{"formula": "substitutional Al on Ge site 3 of plane 5, with 1 Ge and 3 Si nearest neighbors, in sample 13 of an amorphous Ti0.50(Si,Ge)0.50 contact to Si0.5Ge0.5", "xc": "HSE06 with spin–orbit coupling", "dopant segregation energy referenced to the bulk [eV]": -0.25, "change in electron barrier height (ΔΦB,n) [eV]": 0.700}
{"formula": "Ga_Si at the a-Ni0.50Si0.50/Si contact (plane 3, site 3, 4 Si neighbours, sample 4)", "xc": "HSE06 (VASP, unrelaxed)", "dopant segregation energy referenced to the bulk [eV]": -0.23, "change in electron barrier height (ΔΦB,n) [eV]": 0.561}
{"formula": "interstitial B in the amorphous film of an a-Hf0.50Si0.50/Si contact (site 2, 3 Hf and 5 Si neighbors, sample 3)", "xc": "HSE06 with spin–orbit coupling", "dopant segregation energy referenced to the bulk [eV]": -0.1, "change in electron barrier height (ΔΦB,n) [eV]": 0.038}
{"formula": "interstitial P in the amorphous film of an a-Ni0.50Si0.50/Si contact (site 2, 1 Ni and 6 Si neighbors, sample 3)", "xc": "r2SCAN (VASP, relaxed, force limit: 0.045)", "dopant segregation energy referenced to the bulk [eV]": -0.24, "change in electron barrier height (ΔΦB,n) [eV]": -0.244, "volume expansion caused by the dopant [Å^3]": 11.2}